Q: What does r²SCAN on HSE06 geometries give for Ca on Hf's site next to Nb on Hf's site in monoclinic HfO2 (P21/c) (charge -2, spin 1/2, about C1 symmetry, nucleus: O with 3 Hf at 2.08 to 2.28 Å and 1 Nb at 2.27 Å, 2.27 Å from the atom with the most spin) (remark: in a test radical the isotropic part was over 25% off the all-electron value)?
A: The ¹⁷O Fermi contact term is -3.23 MHz and the A_dip(¹⁷O) (A∥ = A_iso + 2A_dip) is -3.15 MHz.

Q: What does DD-PBE0 on HSE06 geometries give for the C–Y complex (C_O–Y_Al) in corundum (aluminum oxide) (charge +1, spin 1/2, about C1 symmetry, nucleus: O with 4 Al at 1.84 to 1.99 Å, 2.49 Å from the atom with the most spin) (remark: a lower, rearranged state exists)?
A: The ¹⁷O Fermi contact term is -23.9 MHz, the A_dip(¹⁷O) (A∥ = A_iso + 2A_dip) is -9.94 MHz, the electric quadrupole interaction constant eQV_zz/h of O-17 is 2.55 MHz and the spin density integrated over the atom's Voronoi cell is 0.057 electrons.